Simulation summary

At the LAK on r2SCAN geometries level, an O atom (neighbours Zn at 1.96 Å (which has 4 O), Zn at 2.14 Å (4 O), In at 2.14 Å (6 O), In at 2.21 Å (3 O); 2.95 Å from the defect) at an O vacancy (charge 0; the missing O was bonded to 2 In and 1 Zn; nearest metals In at 1.6 Å, In at 1.9 Å, Zn at 3.4 Å, Zn at 3.4 Å and Zn at 3.5 Å) in InGaZnO₄ in a low-density amorphous state at 5.53 g/cm³ (remark: such values missed their lab check; a learned potential made the glass) shows a quadrupole coupling C_Q of ¹⁷O of 1.91 MHz and a field-gradient asymmetry η of 0.46.